Simulation summary

transition-state theory on optB88-vdW//r2SCAN+rVV10 run on bare Mo(110), MoOCl4 adsorbed on a full inhibitor layer of butanal (bound by butanal → C4H7O* + ½ H2; 5.9 per nm²), less one molecule per cell,, 1.54 nm² cell (remark: not checked against measurements; it binds more strongly between the inhibitors; the adsorbed precursor is ionized, so this holds only at about one per cell; with estimated vibrations) finished: Arrhenius activation energy of molecular desorption at 400 °C = 1.67 eV, decadic logarithm of the molecular desorption rate constant in s⁻¹ at 250 °C = 0.5, decadic logarithm of the molecular desorption rate constant in s⁻¹ at 400 °C = 4.1, decadic logarithm of the molecular desorption rate constant in s⁻¹ at 550 °C = 6.4
LAK on r2SCAN geometries run on amorphous InGaZnO4 quenched at 3 K/ps, O atom (neighbours Ga at 1.88 Å (which has 4 O), Ga at 1.88 Å (5 O), In at 2.07 Å (5 O); 3.93 Å from the defect) at an O vacancy (charge 0; the missing O was bonded to 2 In, 1 Ga and 1 Zn; nearest metals Zn at 1.5 Å, In at 1.9 Å, Ga at 2.1 Å, In at 3.0 Å and Ga at 3.6 Å) (remark: such values missed their lab check; a learned potential made the glass; includes a lasting rearrangement of the glass) finished: C_Q(¹⁷O) = 5.02 MHz, ηQ = 0.29
r2SCAN+rVV10 run on m-phase HfO2 (P21/c) containing lanthanum at 6.25% and niobium at 6.25% of all cations, in-plane lattice fixed to the polar phase's (001) plane at -2% biaxial strain, most stable orientation of this phase, one Hf28La2Nb2O64 special quasirandom structure finished: effective coordination number (ECN) of La = 6.6, average bond length of La = 2.324 Å, effective coordination number (ECN) of Hf = 6.6, average bond length of Hf = 2.110 Å, effective coordination number (ECN) of Nb = 6.2, average bond length of Nb = 2.023 Å
r2SCAN+rVV10 run on wurtzite GaN with In on 33.3% of the cation sites, (0001) film at -1% biaxial strain, one quasi-random Ga32In16N48 cell finished: volume per cation site = 24.80 Å^3, c/a ratio = 1.650, mean internal coordinate u = 0.3745, σin-plane, mean (+ tensile, − compressive) = -3.8 GPa
ωB97M(2)//PBE0-D3(BJ) run on gas-phase reaction [Ag(Me-amd)]2 → 2 Ag(Me-amd), Me-amd: N,N'-dimethylacetamidinato (remark: not checked against measurements) finished: enthalpy of dissociation at 298 K = 314.1 kJ mol⁻¹
ωB97M-V//ωB97X-D3(BJ) run on the gas-phase dissociation InMe(SMe)⁺ → In(SMe) + CH3⁺ (remark: not checked against measurements) finished: energy change on dissociation at 0 K = 4.32 eV
ωB97M-V/SMD//B3LYP-D4 with no outer waters run on aqueous conversion of [Al(HCO3)(OH)(H2O)4]⁺ (octahedral, singlet, ligand bound by 1 O, protonated at O) to [Al(CO3)(H2O)4]⁺ (octahedral, singlet, ligand bound by 2 O), balanced by liquid water; ligand, in any protonation state: carbonate (remark: not checked against measurements) finished: ΔG⦵ at 25 °C = 12.4 kJ mol⁻¹
ωB97M(2) with measured sublimation enthalpies and rev-vdW-DF2's formation energy of the solid run on the reaction 3 Mo(CO)6(g) + SiCl4(g) + 2 H2(g) → Mo3Si(s) + 18 CO(g) + 4 HCl(g) (remark: the same calculation in ωB97M-V missed its lab check) finished: ΔH(298 K) of reaction = 10.84 eV
DFT (PBEsol) run on Sb-doped tetragonal (P42/nmc) HfO2 with Sb on 18.8% of cation sites and compensating vacancies on 4.69% of O sites, σ = 0, single SQS configuration, Hf26Sb6O61 (remark: not checked against measurements; the tetragonal cell is distorted, and is tetragonal only on average) finished: mean optical dielectric constant = 5.47
rev-vdW-DF2 run on SiHI2 adsorbed on the O-precovered (12.1 nm⁻²), Si-terminated (112) surface of tetragonal MoSi2, periodic surface cell of 1.24 square nanometres (remark: this method missed its lab check on clean surfaces; the surface itself rearranges; an adsorbed state may be short-lived; the layer has a lower arrangement that the search missed; may include a further rebuilding of the surface) finished: ΔE_ads relative to the clean surface (positive = weaker adsorption) = 0.57 eV
transition-state theory on r2SCAN-D4//PBE0-D3(BJ) run on gas-phase reaction W(NMe2)6 → WH(NMe2)5 + MeN=CH2 (remark: not checked against measurements) finished: log10 k∞ (s⁻¹) at 200 °C = -12.4, log10 k∞ (s⁻¹) at 300 °C = -7.7, log10 k∞ (s⁻¹) at 400 °C = -4.5
r2SCAN ΔSCF on HSE06 geometries run on amorphous SiO2 film on amorphous InGaZnO4, Si atom (bonded to 3 O at 1.64 to 1.68 Å and 1 N at 1.69 Å; bonded to the added N; at the interface) at an O vacancy with added N (charge -1; 0.9 Å into the amorphous InGaZnO4 from the interface) in a stack (remark: atoms' shifts narrowly missed their lab check; one small model of the interface; the frozen core made Si's shifts 12% too large in test molecules) finished: core-level shift (CLS) of Si 2p from its mean binding energy inside the pristine (defect-free) amorphous SiO2 = -1.62 eV